| compound | symmetry | system | theory | remark | result |
|---|---|---|---|---|---|
| hydroxylated anatase TiO2(001) carrying 4.7 singly coordinated OH per nm² | - | etch step *Ti + *OH + HCl(g) → *Ti-Cl + H2O(g) (HCl turning OH into H2O), 1.28 nm² surface cell | r2SCAN+rVV10 | - | length of the new Ti-Cl bond in the product 2.28 Å |
| amorphous In-Zn oxide (In:Zn = 5:1) | - | In atom (bonded to 6 O; 3.99 Å from the defect) at interstitial H (charge -1; as H on metal; nearest metals In at 1.8 Å, In at 1.9 Å, In at 3.0 Å, In at 3.5 Å and Zn at 3.6 Å) | HSE06 on r2SCAN geometries | such values missed their lab check, which had only other elements; a learned potential made the glass; usually not the lowest form at this charge | quadrupole coupling C_Q of ¹¹⁵In 181 MHz |
| N on Si's site with added H near the interface of SiO2 on Si(001) (model 2) | - | 0.8 Å into the amorphous SiO2 from interface 1 | r2SCAN meta-GGA | one site in one model; includes a wider rearrangement of the stack; not checked against measurements | binding energy (positive if bound) relative to a free H atom (charge -1 before and after) 1.32 eV |
| Cu | Fm-3m | cleavage through a sheet of Ir on Cu sites in the (100) plane, 3.92 Ir per nm² or 1 per 4 primitive cells of the plane, neutral cell, cut between atomic planes 1.79 Å apart | r2SCAN meta-GGA | not checked against measurements | relaxed work of separation (both faces together) 3.86 J/m² |
| α-cristobalite SiO2(101) with a single-silanol density of 4.9 nm⁻² | - | band of the bend of OH bonded to Al and Si (one mode per cell) at the reacting site before the step Al-O-H* + HfCl4 → Al-O-HfCl3* + HCl (earlier: AlMe3 monomer binds at O-H and loses Me as CH4, then H2O replaces the grafted group's Me with OH, releasing CH4 (twice)), cell area 1.6 nm² | rev-vdW-DF2 | not checked against measurements | infrared intensity (per cell, field normal to the surface) 130 km/mol |
| lone W ad-atom on Nb(100) | - | - | transition-state theory on r2SCAN+rVV10 | this method missed its lab check on barriers; the prefactor is assumed, and may be tenfold off | rate per path of exchange with a surface atom (25 °C) 5.2e-19 s⁻¹; rate per path of exchange with a surface atom (100 °C) 8e-13 s⁻¹; rate per path of exchange with a surface atom (250 °C) 9.2e-06 s⁻¹; rate per path of exchange with a surface atom (400 °C) 0.075 s⁻¹ |
| β-silicon nitride | - | Rh incorporated on the Si sublattice, charge -1, spin 1, about C1 symmetry, nucleus: Si with 4 N at 1.66 to 1.75 Å, 3.11 Å from the atom with the most spin | HSE06 hybrid DFT | the isotropic part lacks core polarization | principal ²⁹Si hyperfine value (smallest in size) -5.07 MHz; principal ²⁹Si hyperfine value (middle in size) -6.39 MHz; principal ²⁹Si hyperfine value (largest in size) -7.30 MHz |
| O vacancy near the interface of an amorphous Al2O3 layer on a MoS2 monolayer | - | 2.6 Å into the amorphous Al2O3 from interface 2, total charge +1, reaction: H in the O vacancy → the vacancy + H on a nearby anion | HISS | one path at one site in one model; not checked against measurements | forward barrier 2.27 eV; reverse barrier 0.76 eV; reaction energy (final less initial state) 1.52 eV |